Calculated properties

* C_Si substitutional defect at the Σ11 (113) symmetric [1-10]-tilt grain boundary in fluorite NiSi2, one solute per 0.72 nm² of boundary area: GGA-PBEsol (remark: not checked against measurements; the solute relaxes over 1 Å off that site) energy change on moving the solute from a substitutional site in bulk NiSi2 to the most stable segregation site -1.98 eV
* S (Si site) at the Si-term. NiSi2(111)/Si-term. 3C-SiC(111) coincidence interface, 1 solute per 1.13 nm², 9:13 surface unit cell match, twist angle 13.9°, SiC strain 2.9% and 2.9%: GGA-PBEsol (remark: not checked against measurements; an idealized interface, with no sites tried inside the SiC) energy change on moving the solute from a substitutional site in bulk NiSi2 to the most stable segregation site -0.92 eV
* Ni-for-Si substitution at the Si-terminated NiSi2(111)/Ta-terminated TaN(0001) (WC-type) CSL interface, antisite occupying an Si site 2.6 Å from the interface plane, one per 0.88 nm², surface cells matched 7:12, rotated by 10.9°, TaN strained -1% and -1%: r²SCAN (remark: not checked against measurements; an idealized interface, with no sites tried inside the TaN) segregation energy relative to a substitutional site in bulk NiSi2 (negative = favorable segregation) 0.30 eV
* Si substituting for Ni at the metastable form of the coincidence interface of Si-terminated NiSi2(111) with O-terminated α-quartz SiO2(0001), substituting on the most open Ni site, one antisite atom per 0.88 nm², matched at 7:4 surface cells, rotated by 19.1°, SiO2 strained by 2.4% and 2.4%: r²SCAN (remark: not checked against measurements; an idealized interface, with no sites tried inside the SiO2; the partner has distorted; the clean interface may be only metastable) segregation energy relative to a substitutional site in bulk NiSi2 (negative = favorable segregation) -2.88 eV
* S substituting for Ni at the coincidence interface of Si-terminated NiSi2(111) with Ti-terminated TiN(111), 1 solute per 0.88 nm², 7:12 surface unit cell match, twist angle 10.9°, TiN strain -2.8% and -2.8%: r²SCAN (remark: not checked against measurements; an idealized interface, with no sites tried inside the TiN; the solute relaxes over 1 Å off that site) energy change on moving the solute from a substitutional site in bulk NiSi2 to the most stable segregation site -2.68 eV